First-principles data

B2GP-PLYP-D3(BJ)//ωB97X-D3(BJ) run on gas-phase RuI(CO)₃⁺ production via e⁻ + RuI(CO)₄ → RuI(CO)₃⁺ + CO + 2e⁻ (remark: not checked against measurements) finished: thermochemical threshold at 0 K = 9.10 eV
ωB97M-V//ωB97X-D3(BJ) run on dipolar dissociation (DD) channel e⁻ + SnCl₃(NCO) → [NCO]⁻ + [SnCl₃]⁺ + e⁻ (gas phase) (remark: not checked against measurements) finished: thermochemical threshold at 0 K = 8.66 eV